According to r²SCAN, IrPS in P2$_1$3 has an energy above hull of 14 meV/atom, a cohesive energy of 5.36 eV/atom, a density of 9.31 g/cm³ and a formation energy with spin-orbit coupling of -0.861 eV/atom. Experiment gives IrPS (pyrite type) a density of 9.4 g/cm³ (298 K, X-ray density).
At the r²SCAN level, Hg$_3$AsS$_4$Br in P6$_3$mc (remark: without LO-TO splitting) shows a highest zone-center phonon of 383 cm-1.
At the r²SCAN level, YAgS2 in P-421m shows a strongest infrared line of 200 cm-1, a strongest infrared line's intensity of 911 km/mol, a total infrared intensity of 1941 km/mol and a highest polar longitudinal frequency of 328 cm-1.
At the r²SCAN + SOC level, holes in HgCd$_2$Te$_2$Se in Cmc2$_1$ (remark: The undoped crystal's own electrons and holes change the coefficient by 10 μV/K or more up to 10¹⁸ per cm³ at 600 K and up to 10¹⁹ at 900 K, and the second set's often at heavier doping and lower temperature too. Those values, of which some even have their sign reversed, hang on the gap, and on giving electrons and holes the same relaxation time. r2SCAN usually makes a gap too narrow. HSE06 gives these bands a gap of 0.78 eV) shows a Seebeck coefficient at 600 K (doping 1e+18 per cm³) of 428 μV/K, a Seebeck coefficient at 600 K (doping 1e+19 per cm³) of 376 μV/K, a Seebeck coefficient at 600 K (doping 1e+20 per cm³) of 193 μV/K and a Seebeck coefficient at 600 K (doping 1e+21 per cm³) of 61 μV/K.
According to r²SCAN, dolomite-type MgSn(BO$_3$)$_2$ (600 K) has a lattice thermal conductivity within one 100 nm grain (a) of 6.2 W/(m K), a lattice thermal conductivity within one 100 nm grain (b) of 6.2 W/(m K) and a lattice thermal conductivity within one 100 nm grain (c) of 3.9 W/(m K).
At the r²SCAN level, SrSiN$_2$ in P2$_1$/c (600 K) shows a median speed (heat carriers along the worst direction) of 2.0 km/s and a median lifetime (heat carriers along the worst direction) of 2.5 ps.
At the r²SCAN+U and HSE06 level, CrP2O7 in P21 shows a static dielectric constant of 10.
At the r²SCAN+rVV10 level, Ba$_5$Bi$_3$ in P6$_3$/mcm (300 K) shows a frequency below which heat is carried in 100 nm grains (50%) of 48 cm-1 and a frequency below which heat is carried in 100 nm grains (90%) of 81 cm-1.
At the r²SCAN level, Cu$_2$ZnSiTeSe$_3$ in Cm shows a largest longitudinal e of 0.05 C/m², a largest longitudinal d of 0.7 pC/N, a largest shear d of 1.4 pC/N, a size of hydrostatic d of 0.4 pC/N, a largest longitudinal g of 7.2 mV m/N and a largest thickness coupling k2 of 0.0 %.
At the r²SCAN+U level, Ca$_2$VO$_4$ in I-42d shows a highest mode slope of 2.8 cm-1/GPa, a highest mode Gruneisen parameter of 0.30, a least Gruneisen parameter of modes from 50 cm-1 of -2.7 and a bulk modulus of 79 GPa.
According to HSE06 + SOC, electrons in LiBeAs in P4/nmm has a Seebeck coefficient at 900 K (doping 1e+18 per cm³) of -591 μV/K, a Seebeck coefficient at 900 K (doping 1e+19 per cm³) of -396 μV/K, a Seebeck coefficient at 900 K (doping 1e+20 per cm³) of -229 μV/K and a Seebeck coefficient at 900 K (doping 1e+21 per cm³) of -144 μV/K.
According to r²SCAN+U + SOC, electrons in CoInTeO6 in P312 has a Seebeck coefficient at 900 K (doping 1e+18 per cm³) of -502 μV/K, a Seebeck coefficient at 900 K (doping 1e+19 per cm³) of -307 μV/K, a Seebeck coefficient at 900 K (doping 1e+20 per cm³) of -138 μV/K and a Seebeck coefficient at 900 K (doping 1e+21 per cm³) of -81 μV/K.